CaIn2P2(0001) covered by Cu(111) | r2SCAN+rVV10 | shortest interatomic distance across the interface: 2.49 angstrom | dipole potential step across the interface: 0.0457 eV
P63/mmc C(0001) on Pmn21 Ag3PS4(010) | r2SCAN+rVV10 | shortest interatomic distance across the interface: 3.25 angstrom | dipole potential step across the interface: -0.301 eV
Im-3m V(100) on R-3m AgScO2(01-12) | r2SCAN+rVV10 | shortest interatomic distance across the interface: 1.85 angstrom | dipole potential step across the interface: 0.593 eV
tetragonal ZrO2(101) covered by PdTe(0001) | r2SCAN+rVV10 | shortest interatomic distance across the interface: 2.16 angstrom | dipole potential step across the interface: 0.212 eV